Computed values

According to r²SCAN, intermetallic Pt₃CuAl₈ (I4/mmm, No. 139) has a lowest plasma energy E_p over electric-field directions of 7.12 eV, a solar absorptivity of a planar surface of 19 %, a −Re(ε)/Im(ε) at a wavelength of 532 nm of 2.71, an optical reflectance for 532 nm light of 80 %, a T_vis (daylight, 10 nm thick film) of 57 % and a polarised reflectance contrast ΔR at 532 nm of 0 points. At the GGA-PBEsol level, intermetallic LuScPt₂ (Fm3̄m, No. 225) (wavelength: 633, thickness: 10) shows a lowest plasma energy E_p over electric-field directions of 6.93 eV, an E_p,mid/E_p,max of the three principal plasma energies of 1, an optical reflectance for 633 nm light of 57 %, a −Re(ε)/Im(ε) at a wavelength of 633 nm of 0.61, a CIELAB L* of 77 and an a* (+ red, − green) of -5. According to r²SCAN, indium niobium sulfide (In₃NbS₂) (P6̄m2, No. 187) (wavelength: 886, thickness: 10) has a lowest plasma energy E_p over electric-field directions of 1.57 eV, an optical reflectance for 886 nm light of 76 %, a −Re(ε)/Im(ε) at a wavelength of 886 nm of 1.41, a CIELAB L* of 82, an a* (+ red, − green) of 2 and a CIELAB yellow-blue coordinate b* of 2. According to r²SCAN, sodium strontium bismuth iodide (NaSrBiI₂) (P4/nmm, No. 129) has a lowest plasma energy E_p over electric-field directions of 0.01 eV, a solar absorptivity of a planar surface of 50 %, a −Re(ε)/Im(ε) at a wavelength of 1064 nm of 6.22, an optical reflectance for 1064 nm light of 69 % and a polarised reflectance contrast ΔR at 1064 nm of 75 points.